Computed values

CsKSnCl6 [F-43m], -2.4% uniaxial strain along [001], other dimensions held by PBE => average electron effective mass 0.58 mₑ
rock salt SrS, +2% strain applied along the [001] axis by PBEsol (remark: doubtful) => average electron effective mass 0.41 mₑ
LaYSc2O6 [P4/mmm] by r2SCAN => average electron effective mass 0.63 mₑ
TaPb₂YO₆ [Amm2, #38], +3% strain applied along the [010] axis by PW91 => average electron effective mass 0.44 mₑ
ScGe₂SbTe₅ [P3m1, #156], +1% uniaxial deformation along [112̄0], cell otherwise fixed by PBE+D2 => average electron effective mass 0.26 mₑ
Al₂YN₃ [Cmc2₁, #36], -1% strain applied along the [010] axis by PBE => average electron effective mass 0.61 mₑ
ordered LaGa₀.₅Al₀.₅O₃ [P4/mbm, #127] by PBEsol => average electron effective mass 0.59 mₑ
ordered Mg₀.₅Zn₀.₅O [P6̄m2, #187], (101̄0) biaxial strain, ε = -0.75% by r²SCAN+D3(BJ) => average electron effective mass 0.28 mₑ
rock-salt CsCl [Fm-3m] by PBE+D3(BJ) => average electron effective mass 0.41 mₑ
GaB₃N₃P [Pmm2, #25] by SCAN (remark: doubtful) => average electron effective mass 0.61 mₑ
YMgKN₂ [P4̄m2, #115], P = 2 GPa by TPSS => average electron effective mass 0.33 mₑ
AlGe2TaO6 [Fm-3m], at 5 GPa by r²SCAN+rVV10 => average electron effective mass 0.28 mₑ